Q: What does HISS give for near-interfacial V_O in an amorphous ZrO₂/Al₂O₃ bilayer, both layers amorphous (layer: amorphous Al₂O₃, distance from interface 1: 0.9 Å, bonded atoms: 2 Al + 1 Zr) (remark: one site in one model; shallow levels aren't counted; includes a wider rearrangement of the stack; a lower structure may be missing)?
A: The energetically favored charge state with the Fermi level at the top of the valence band of amorphous ZrO₂ is 2 e and the charge state of lowest formation energy at the conduction band minimum of amorphous ZrO₂ is 0.00 e.